Relaxed structures from a DFT study of Cd on Si's site at the 90° Shockley partial in Si (Fd-3m)

They can include metastable forms and reference structures, such as a clean host or a free molecule. Learned potentials proposed many of the starting structures, and made any amorphous part.

The defect in the dipole's cell (CdSi575), relaxed in r2SCAN:
576
Lattice="18.8602 -18.9094 0.0129 21.0645 18.9094 -0.0214 0 0 15.3992" pbc="T T T"
Si 19.664 -16.154 0.015
Si 21.846 -15.348 0.018
Si 15.074 -12.982 0.027
Si 21.743 -12.991 0.014
Si 17.297 -12.197 0.019
Si 23.927 -12.162 0.012
Si 17.267 -9.831 0.015
Si 23.9 -9.821 0.009
Si 19.491 -9.05 0.011
Si 19.519 -6.69 0.012
Si 26.126 -6.703 0.001
Si 8.258 -5.88 0.01
Si 15.071 -5.892 0.006
Si 21.746 -5.904 0.008
Si 28.339 -5.937 0.023
Si 28.38 -3.593 0.033
Si 15.167 -3.528 0.004
Si 21.846 -3.545 0.007
Si 3.686 -2.762 0.02
Si 17.441 -2.756 0.005
Si 24.079 -2.759 -0.001
Si 17.736 -0.407 0.013
Si 1.096 0.392 0.029
Si 19.973 0.395 -0.005
Si 20.252 2.745 0.006
Si 7.344 2.789 0.001
Si 13.744 2.892 0.017
Si 22.5 3.539 0.005
Si 15.952 3.602 0.007
Si 29.365 5.82 0.035
Si 16.016 5.937 0.01
Si 22.615 5.897 0.004
Si 18.226 6.706 0.003
Si 24.859 6.673 0.008
Si 31.6 6.695 0.017
Si 24.893 9.041 0.004
Si 11.644 9.059 -0.009
Si 18.249 9.052 0.005
Si 13.85 9.82 0.026
Si 20.459 9.839 -0.002
Si 27.128 9.826 0.016
Si 20.428 12.193 -0.006
Si 27.104 12.202 0.002
Si 16.021 12.934 -0.01
Si 22.635 12.987 -0.005
Si 22.544 15.345 -0.008
Si 18.122 16.096 -0.009
Si 3.359 -0.403 0.081
Si 7.632 0.427 0.072
Si 29.261 3.415 0.06
Si 13.826 12.152 0.059
Si 30.595 -2.856 0.16
Si 13.348 0.611 0.264
Si 31.122 -0.609 0.676
Si 11.135 0.615 1.256
Si 33.342 -0.609 1.656
Si 11.72 -3.423 1.807
Si 10.579 2.866 1.76
Si 16.373 -16.163 1.937
Si 18.558 -15.346 1.944
Si 18.428 -12.989 1.939
Si 25.027 -12.96 1.923
Si 13.892 -12.203 1.939
Si 20.634 -12.2 1.937
Si 13.918 -9.829 1.932
Si 20.597 -9.845 1.934
Si 27.188 -9.821 1.907
Si 29.406 -9.099 1.927
Si 9.427 -9.028 1.946
Si 16.148 -9.035 1.94
Si 22.803 -9.049 1.935
Si 29.4 -6.78 1.934
Si 16.178 -6.668 1.942
Si 22.826 -6.702 1.933
Si 9.432 -6.629 1.932
Si 18.421 -5.897 1.938
Si 25.038 -5.927 1.926
Si 11.686 -5.821 1.871
Si 25.114 -3.582 1.927
Si 18.521 -3.537 1.941
Si 33.748 -2.899 1.927
Si 20.769 -2.75 1.931
Si 14.056 -2.701 1.909
Si 27.551 -0.484 1.884
Si 21.042 -0.4 1.914
Si 23.311 0.387 1.865
Si 37.735 0.385 1.914
Si 23.606 2.737 1.92
Si 4.087 2.759 1.934
Si 16.964 2.753 1.938
Cd 32.585 3.373 1.886
Si 19.189 3.543 1.934
Si 25.894 3.485 1.918
Si 6.236 3.608 1.905
Si 12.713 3.728 1.922
Si 19.296 5.898 1.93
Si 25.983 5.863 1.923
Si 32.728 5.917 1.931
Si 12.736 6.034 1.931
Si 14.951 6.735 1.936
Si 21.521 6.691 1.929
Si 8.345 6.766 1.863
Si 28.266 9.029 1.94
Si 14.955 9.061 1.946
Si 21.557 9.05 1.928
Si 17.154 9.841 1.93
Si 23.782 9.84 1.927
Si 17.12 12.183 1.928
Si 23.758 12.204 1.925
Si 19.318 12.967 1.923
Si 25.981 13.005 1.928
Si 19.228 15.311 1.916
Si 21.407 16.132 1.917
Si 21.102 18.492 1.927
Si 31.593 -6.016 2.021
Si 4.837 -3.539 1.95
Si 27.323 -2.824 1.956
Si 7.059 -2.706 1.958
Si 14.529 -0.374 2.01
Si 4.486 0.412 2.001
Si 16.746 0.399 1.962
Si 30.201 2.551 2.045
Si 28.244 6.629 1.962
Si 31.573 -3.692 2.091
Si 6.797 -0.34 2.108
Si 29.716 0.279 2.313
Si 11.234 -0.343 3.463
Si 34.312 0.286 3.677
Si 9.472 3.682 3.696
Si 15.066 -12.997 3.848
Si 26.09 -9.074 3.84
Si 12.774 -9.022 3.847
Si 12.793 -6.625 3.828
Si 10.659 -2.648 3.756
Si 36.603 -0.453 3.787
Si 24.279 -0.412 3.829
Si 1.116 0.4 3.849
Si 26.492 0.36 3.782
Si 13.685 2.781 3.828
Si 22.513 3.536 3.848
Si 36.278 3.543 3.839
Si 22.626 5.899 3.85
Si 9.452 6.006 3.764
Si 24.873 6.679 3.846
Si 31.596 6.693 3.845
Si 24.91 9.055 3.848
Si 27.147 12.25 3.849
Si 22.624 12.977 3.848
Si 22.526 15.333 3.843
Si 18.125 16.115 3.836
Si 19.671 -16.15 3.871
Si 21.85 -15.342 3.871
Si 21.739 -12.992 3.863
Si 17.292 -12.21 3.861
Si 23.93 -12.195 3.858
Si 23.891 -9.853 3.856
Si 10.532 -9.833 3.884
Si 17.266 -9.844 3.858
Si 19.491 -9.06 3.86
Si 19.521 -6.7 3.858
Si 26.09 -6.748 3.851
Si 28.305 -6.048 3.855
Si 15.055 -5.866 3.865
Si 21.744 -5.908 3.857
Si 8.321 -5.799 3.868
Si 28.321 -3.743 3.864
Si 21.842 -3.553 3.854
Si 34.823 -3.618 3.876
Si 15.127 -3.49 3.872
Si 8.31 -3.386 3.857
Si 3.661 -2.771 3.866
Si 24.066 -2.766 3.85
Si 17.42 -2.742 3.868
Si 3.345 -0.41 3.872
Si 17.72 -0.394 3.923
Si 13.43 0.424 3.902
Si 19.991 0.394 3.874
Si 34.147 2.617 3.874
Si 20.265 2.745 3.857
Si 26.929 2.698 3.902
Si 7.299 2.892 3.858
Si 15.901 3.551 3.858
Si 29.358 5.816 3.908
Si 15.993 5.903 3.86
Si 18.208 6.684 3.854
Si 11.644 6.771 3.853
Si 18.238 9.034 3.852
Si 11.639 9.09 3.859
Si 13.857 9.812 3.878
Si 20.448 9.828 3.854
Si 27.149 9.858 3.857
Si 13.842 12.134 3.909
Si 20.419 12.182 3.852
Si 16.021 12.95 3.861
Si 30.457 -2.882 4.027
Si 29.24 3.41 3.977
Si 7.706 0.602 4.125
Si 29.887 -0.638 4.525
Si 9.909 0.607 5.125
Si 27.681 -0.625 5.525
Si 10.448 2.85 5.628
Si 11.71 -3.432 5.741
Si 33.413 -0.438 5.713
Si 37.715 0.387 5.705
Si 32.841 3.517 5.714
Si 32.782 5.893 5.746
Si 8.359 6.747 5.715
Si 21.116 18.503 5.745
Si 16.348 -16.162 5.798
Si 18.544 -15.352 5.798
Si 18.419 -12.994 5.789
Si 25.026 -12.945 5.797
Si 13.943 -12.205 5.778
Si 20.627 -12.206 5.789
Si 20.59 -9.851 5.787
Si 13.914 -9.828 5.768
Si 27.195 -9.831 5.761
Si 22.797 -9.062 5.781
Si 29.401 -9.069 5.795
Si 9.42 -9.022 5.803
Si 16.151 -9.048 5.781
Si 16.18 -6.681 5.779
Si 22.816 -6.716 5.783
Si 29.396 -6.748 5.803
Si 9.428 -6.629 5.797
Si 31.602 -6.01 5.844
Si 18.424 -5.907 5.782
Si 25.026 -5.949 5.777
Si 11.68 -5.828 5.766
Si 4.822 -3.555 5.783
Si 25.083 -3.615 5.779
Si 18.528 -3.549 5.781
Si 27.292 -2.906 5.77
Si 20.776 -2.755 5.782
Si 33.7 -2.802 5.778
Si 7.029 -2.709 5.774
Si 14.017 -2.694 5.82
Si 21.055 -0.406 5.794
Si 4.324 0.406 5.824
Si 16.586 0.406 5.847
Si 23.29 0.397 5.777
Si 16.951 2.747 5.786
Si 23.572 2.748 5.793
Si 4.088 2.771 5.786
Si 19.185 3.536 5.779
Si 25.834 3.524 5.799
Si 6.244 3.63 5.802
Si 12.66 3.583 5.755
Si 12.704 5.927 5.763
Si 19.294 5.894 5.779
Si 25.968 5.89 5.783
Si 14.916 6.693 5.785
Si 21.523 6.682 5.777
Si 28.229 6.66 5.803
Si 14.937 9.033 5.8
Si 21.557 9.042 5.777
Si 28.257 9.049 5.79
Si 17.145 9.813 5.777
Si 23.782 9.828 5.775
Si 17.122 12.154 5.773
Si 23.753 12.193 5.771
Si 19.31 12.976 5.774
Si 25.974 12.99 5.773
Si 19.225 15.331 5.771
Si 21.41 16.139 5.768
Si 31.575 -3.689 5.897
Si 6.531 -0.374 5.885
Si 14.264 -0.334 5.948
Si 30.617 2.673 5.853
Si 31.222 0.368 6.154
Si 9.815 -0.373 7.31
Si 26.771 0.326 7.54
Si 10.409 -2.681 7.599
Si 24.448 -0.414 7.641
Si 34.522 0.369 7.595
Si 9.471 3.676 7.587
Si 9.444 5.998 7.642
Si 19.658 -16.152 7.726
Si 21.844 -15.346 7.723
Si 15.073 -12.992 7.711
Si 21.743 -12.989 7.714
Si 17.296 -12.202 7.716
Si 23.927 -12.161 7.713
Si 10.549 -9.866 7.715
Si 17.263 -9.837 7.712
Si 23.901 -9.82 7.709
Si 12.785 -9.054 7.698
Si 19.489 -9.053 7.712
Si 26.109 -9.04 7.686
Si 12.813 -6.668 7.676
Si 19.519 -6.693 7.712
Si 26.128 -6.7 7.701
Si 8.257 -5.876 7.719
Si 15.069 -5.898 7.706
Si 21.746 -5.904 7.709
Si 28.341 -5.934 7.723
Si 28.384 -3.589 7.73
Si 34.807 -3.635 7.681
Si 8.184 -3.505 7.704
Si 15.166 -3.532 7.706
Si 21.85 -3.545 7.71
Si 3.683 -2.761 7.722
Si 17.439 -2.759 7.706
Si 24.085 -2.757 7.702
Si 17.733 -0.41 7.715
Si 36.73 -0.416 7.66
Si 1.092 0.394 7.733
Si 19.97 0.394 7.698
Si 20.247 2.744 7.712
Si 27.02 2.689 7.664
Si 34.024 2.703 7.681
Si 7.348 2.79 7.701
Si 13.742 2.893 7.717
Si 29.336 3.429 7.735
Si 22.493 3.539 7.716
Si 15.95 3.604 7.707
Si 36.23 3.553 7.69
Si 29.362 5.826 7.717
Si 16.015 5.938 7.71
Si 22.616 5.897 7.707
Si 31.611 6.636 7.691
Si 11.648 6.739 7.683
Si 18.225 6.708 7.704
Si 24.862 6.675 7.71
Si 24.893 9.041 7.707
Si 11.645 9.06 7.691
Si 18.248 9.053 7.705
Si 13.851 9.822 7.726
Si 20.457 9.842 7.7
Si 27.128 9.825 7.717
Si 20.425 12.197 7.699
Si 27.104 12.201 7.704
Si 16.021 12.938 7.688
Si 22.633 12.99 7.697
Si 22.54 15.349 7.695
Si 18.105 16.129 7.686
Si 3.355 -0.401 7.783
Si 7.633 0.429 7.772
Si 13.827 12.155 7.759
Si 30.598 -2.856 7.855
Si 13.348 0.611 7.963
Si 31.136 -0.609 8.349
Si 11.135 0.616 8.955
Si 33.34 -0.602 9.36
Si 11.719 -3.426 9.507
Si 10.58 2.867 9.46
Si 16.322 -16.151 9.639
Si 18.526 -15.345 9.642
Si 18.425 -12.988 9.639
Si 25.029 -12.958 9.623
Si 13.899 -12.258 9.639
Si 20.633 -12.198 9.637
Si 13.892 -9.864 9.631
Si 20.599 -9.842 9.634
Si 27.19 -9.82 9.607
Si 16.133 -9.065 9.64
Si 29.408 -9.097 9.626
Si 9.434 -9.049 9.646
Si 22.807 -9.043 9.635
Si 29.402 -6.777 9.633
Si 16.166 -6.688 9.642
Si 22.835 -6.693 9.633
Si 9.436 -6.64 9.632
Si 18.413 -5.91 9.638
Si 25.05 -5.912 9.626
Si 11.686 -5.826 9.571
Si 25.139 -3.56 9.628
Si 4.836 -3.538 9.65
Si 18.516 -3.546 9.641
Si 33.747 -2.894 9.626
Si 20.767 -2.755 9.631
Si 14.055 -2.703 9.609
Si 21.042 -0.403 9.614
Si 27.61 -0.431 9.585
Si 23.314 0.385 9.565
Si 37.712 0.4 9.613
Si 23.618 2.734 9.62
Si 4.092 2.76 9.632
Si 16.957 2.753 9.638
Si 32.724 3.387 9.626
Si 19.18 3.544 9.634
Si 25.917 3.484 9.617
Si 6.24 3.61 9.604
Si 12.713 3.729 9.622
Si 32.721 5.801 9.623
Si 19.295 5.899 9.63
Si 25.991 5.861 9.623
Si 12.736 6.035 9.631
Si 14.95 6.736 9.635
Si 21.52 6.692 9.629
Si 8.346 6.768 9.562
Si 28.268 9.024 9.64
Si 14.954 9.063 9.646
Si 21.556 9.051 9.627
Si 17.153 9.844 9.629
Si 23.78 9.842 9.628
Si 17.118 12.187 9.626
Si 23.757 12.207 9.625
Si 19.31 12.983 9.622
Si 25.98 13.005 9.628
Si 19.212 15.334 9.614
Si 21.397 16.139 9.616
Si 21.085 18.498 9.626
Si 31.594 -6.01 9.721
Si 27.357 -2.789 9.657
Si 7.057 -2.701 9.658
Si 14.526 -0.376 9.71
Si 4.485 0.414 9.701
Si 16.742 0.399 9.662
Si 30.377 2.644 9.732
Si 28.254 6.623 9.662
Si 31.573 -3.685 9.791
Si 6.796 -0.337 9.808
Si 29.81 0.334 10.021
Si 11.234 -0.342 11.162
Si 34.258 0.332 11.385
Si 9.474 3.683 11.395
Si 26.092 -9.07 11.539
Si 12.776 -9.034 11.55
Si 12.791 -6.633 11.526
Si 24.074 -2.762 11.548
Si 10.658 -2.648 11.454
Si 24.292 -0.408 11.524
Si 36.572 -0.423 11.487
Si 1.111 0.402 11.543
Si 26.511 0.366 11.478
Si 33.992 2.695 11.546
Si 13.683 2.781 11.528
Si 22.509 3.535 11.538
Si 36.214 3.533 11.545
Si 22.628 5.898 11.547
Si 9.453 6.007 11.464
Si 24.876 6.678 11.544
Si 24.911 9.055 11.545
Si 20.416 12.186 11.545
Si 27.148 12.248 11.547
Si 22.622 12.98 11.546
Si 22.522 15.336 11.539
Si 18.109 16.139 11.54
Si 19.669 -16.149 11.556
Si 21.85 -15.34 11.564
Si 15.066 -13.01 11.563
Si 21.739 -12.99 11.562
Si 17.291 -12.215 11.563
Si 23.931 -12.193 11.557
Si 10.548 -9.874 11.57
Si 23.893 -9.851 11.555
Si 17.263 -9.849 11.561
Si 19.489 -9.062 11.559
Si 19.521 -6.702 11.557
Si 26.094 -6.743 11.55
Si 28.309 -6.042 11.554
Si 15.053 -5.872 11.565
Si 21.745 -5.907 11.556
Si 8.32 -5.797 11.56
Si 28.33 -3.734 11.564
Si 21.847 -3.552 11.552
Si 34.817 -3.616 11.576
Si 15.125 -3.495 11.57
Si 8.31 -3.385 11.552
Si 3.658 -2.77 11.564
Si 17.417 -2.745 11.566
Si 3.341 -0.41 11.57
Si 17.718 -0.396 11.621
Si 13.429 0.424 11.601
Si 19.988 0.393 11.571
Si 20.261 2.745 11.551
Si 26.983 2.694 11.582
Si 7.302 2.893 11.557
Si 15.898 3.552 11.559
Si 29.357 5.817 11.623
Si 15.992 5.903 11.56
Si 31.611 6.625 11.569
Si 18.207 6.685 11.553
Si 11.645 6.771 11.552
Si 18.237 9.035 11.55
Si 11.639 9.09 11.559
Si 13.857 9.814 11.578
Si 20.446 9.831 11.551
Si 27.15 9.855 11.556
Si 13.841 12.136 11.61
Si 16.02 12.951 11.561
Si 30.464 -2.872 11.729
Si 29.329 3.419 11.692
Si 7.707 0.603 11.824
Si 29.909 -0.619 12.237
Si 9.91 0.607 12.824
Si 27.689 -0.618 13.227
Si 10.448 2.85 13.328
Si 11.71 -3.433 13.438
Si 33.406 -0.452 13.415
Si 37.714 0.386 13.402
Si 8.359 6.746 13.414
Si 21.116 18.501 13.442
Si 16.357 -16.161 13.467
Si 18.549 -15.352 13.481
Si 18.42 -12.994 13.491
Si 25.025 -12.945 13.496
Si 13.943 -12.206 13.49
Si 20.628 -12.206 13.488
Si 20.591 -9.851 13.486
Si 13.914 -9.829 13.475
Si 27.195 -9.832 13.46
Si 22.798 -9.06 13.479
Si 29.4 -9.071 13.494
Si 9.421 -9.025 13.481
Si 16.151 -9.048 13.484
Si 16.18 -6.681 13.479
Si 22.817 -6.715 13.482
Si 29.395 -6.75 13.502
Si 9.429 -6.632 13.479
Si 31.599 -6.011 13.544
Si 18.424 -5.907 13.481
Si 25.028 -5.946 13.475
Si 11.68 -5.829 13.463
Si 4.821 -3.555 13.479
Si 25.087 -3.611 13.478
Si 18.528 -3.549 13.479
Si 27.297 -2.901 13.469
Si 20.777 -2.755 13.477
Si 33.697 -2.811 13.481
Si 7.029 -2.709 13.47
Si 14.017 -2.695 13.518
Si 21.055 -0.406 13.488
Si 4.324 0.406 13.521
Si 16.586 0.405 13.545
Si 23.291 0.397 13.468
Si 16.951 2.747 13.484
Si 23.576 2.748 13.472
Si 4.088 2.77 13.479
Si 19.185 3.536 13.475
Si 25.84 3.522 13.469
Si 6.243 3.63 13.499
Si 12.659 3.582 13.455
Si 12.704 5.927 13.463
Si 19.294 5.895 13.476
Si 25.97 5.888 13.481
Si 32.786 5.888 13.51
Si 14.916 6.693 13.485
Si 21.523 6.682 13.472
Si 28.23 6.658 13.52
Si 14.937 9.032 13.499
Si 21.557 9.042 13.472
Si 28.258 9.046 13.488
Si 17.145 9.812 13.476
Si 23.782 9.828 13.472
Si 17.122 12.153 13.472
Si 23.753 12.193 13.467
Si 19.31 12.974 13.468
Si 25.974 12.99 13.47
Si 19.225 15.327 13.459
Si 21.41 16.138 13.467
Si 31.571 -3.69 13.602
Si 6.531 -0.375 13.582
Si 14.264 -0.335 13.646
Si 30.621 2.675 13.627
Si 32.851 3.511 13.55
Si 31.227 0.368 13.89
Si 9.815 -0.374 15.009
Si 26.754 0.324 15.239
Si 10.409 -2.682 15.297
Si 24.438 -0.416 15.336
Si 34.576 0.308 15.281
Si 26.975 2.69 15.35
Si 9.468 3.674 15.287
Si 9.443 5.997 15.341
Si 10.535 -9.832 15.402
Si 12.783 -9.045 15.401
Si 26.108 -9.041 15.385
Si 12.815 -6.662 15.374
Si 34.812 -3.642 15.382
Si 8.185 -3.508 15.398
Si 36.768 -0.46 15.363
Si 34.199 2.612 15.353
Si 36.306 3.563 15.386
Si 11.647 6.737 15.383
